Simulation summary

With r²SCAN, we obtain for the (101) surface plane of ZnGa2SiN4 in I-42m a surface energy γ of 2.58 J m-2.

Calculations on Na3Bi4O4Cl7 in I4/mmm with r²SCAN+rVV10 yield an average volume per atom of 20.0 Å^3/atom.

Calculations on Cs2Ag in P21/m with r²SCAN yield a magnetic moment per atom of 0.00 μB/atom.

Calculations on NaSc2AsS2 in R3m with r²SCAN yield an average volume per atom of 20.6 Å^3/atom.

Calculations on Ge2Si2IBr in P2/m with r²SCAN yield an electron effective mass for density of states calculations of 0.50 mₑ, a m*_DOS,h of 0.73 mₑ, a minimum interband spacing to the next-higher band over near-edge electron states of 0.11 eV, a minimum directional electron effective mass of 0.10 mₑ, an energy separation between the CBM and the opposite-spin conduction band edge of 0.00 eV and an energy separation to the next conduction band at the CBM of 0.19 eV.

Calculations on Li2AgTaTe4 in P-42m with HSE yield a computed bandgap of 1.73 eV.

With HSE, we obtain for beta-tantalum oxynitride in P21/c a computed bandgap of 3.14 eV. Experimentally, TaON (P21/c) has a band gap of 2.5 eV.

Calculations on AlHf3S6 in C2/m with r²SCAN+rVV10 yield a plasma frequency anisotropy ωp,mid/ωp,max along the principal axes of 0.87, a solar absorptance αs (flat surface) of 60 %, a visible light transmittance of a film 10 nm thick of 78 %, a plasmonic quality factor −ε1/ε2 at 633 nm of 0.00, a spectral reflectance at 633 nm of 27 % and a 633 nm reflectivity contrast between light polarizations of 29 points.

Calculations on the (10-14) surface plane of ZrTi3N3 in R3m with r²SCAN yield a surface energy γ of 2.16 J m-2.

With Meep, on r²SCAN+rVV10, we obtain for MgZrTe2IBr in P3m1 a wire-grid extinction ratio (ER) at λ = 193 nm of 37.8 dB and a WGP transmittance at 193 nm of 27 %.

Calculations on Y2GaP in Cmcm with r²SCAN yield an average volume per atom of 23.6 Å^3/atom.

Calculations on Nb5NiGe3 in P63/mcm with a learned potential, on a structure that the potential relaxed and DFT didn't yield a volume of the MLFF-optimized structure without DFT optimization of 15.77 Å^3/atom, a MLIP formation energy (MLIP-relaxed structure, no DFT relaxation) of -0.464 eV/atom and a machine-learned force field energy above the hull of competing phases (MLFF-optimised geometry, not optimised by DFT) of 72 meV/atom.